Computed values

Crystal, Space group, System, Functional, Result
Ge3As2S3, No. 31, start: r²SCAN, G0W0 from r²SCAN, "lowest direct r2SCAN+G0W0 bandgap 1.39 eV; Eg,dir − Eg (G0W0 on r2SCAN) 0.16 eV"
BaPoO3, No. 161, -, hybrid DFT (HSE06), energy relative to the most stable decomposition products -41 meV per atom
thorium palladium silicide Th2PdSi3, No. 191, -, DFT (r2SCAN), E_f -0.90 eV atom⁻¹
cesium zinc antimonide CsZn2Sb2, No. 139, -, DFT (r2SCAN), "phonon-limited resistivity along the most conductive direction at room temperature 25.46 μΩ cm; electrical resistivity anisotropy ratio (max/min) 97.67; phonon contribution to the resistivity at 77 K (Ziman formula, r2SCAN meta-GGA) 8.59 μΩ cm; phonon-limited (1/ρ)(dρ/dT) at room temperature from r2SCAN 0.34 % per K; τ_Drude (300 K, r2SCAN) 8.7 fs; plasma energy ħω_p (r2SCAN) 3.84 eV"
ordered Mg0.5Zn0.5SnO3, No. 146, -, DFT (r2SCAN), conduction-band effective mass 0.28 mₑ
lead zirconium sulfide PbZrS3, No. 62, -, DFT-PBEsol, εs 72.5
sodium bismuth oxide NaBiO2, No. 15, -, DFT (r2SCAN), conduction-band effective mass 0.42 mₑ
palladium platinum sulfide PdPt2S6, No. 14, -, hybrid DFT (HSE06), calculated Eg^dir 2.39 eV; density ρ 5.57 g/cc; energy relative to the most stable decomposition products -1 meV per atom
lithium cadmium boride Li2CdB2, No. 187, -, DFT (r2SCAN), r2SCAN logarithmically averaged phonon energy ħω_log 30.2 meV; clean-limit London penetration depth (r2SCAN) 46 nm; coherence length ξ of the defect-free superconductor calculated with the r2SCAN functional 252 nm; relative width of the superconducting gap distribution on the Fermi surface (r2SCAN functional) 225 %; twice the first moment of the Eliashberg function α²F(ω) in r2SCAN 2009 meV²; μ₀H_c(0 K) 22 mT
Li4AlH3O2, No. 164, -, r²SCAN+D4, volume per atom 7.9 Å³ per atom
Na3Sc(BO3)2, No. 147, -, hybrid DFT (HSE06), calculated bandgap energy 5.35 eV
cesium lanthanum sulfide CsLaS6, No. 125, temperature: 300, "Boltzmann equation in PET-MAD, on a structure that the potential relaxed and DFT didn't", "κC/(κP + κC) at room temperature (phonon BTE, ML potential) 26 %; 4-phonon scattering normalised by total scattering for heat-transporting modes at room temperature (phonon Boltzmann equation, MLFF) 17 %; phonon mean-free-path at a normalised accumulated thermal conductivity of 0.5 at room temperature (Peierls–Boltzmann equation, ML interatomic potential) 4.4 nm"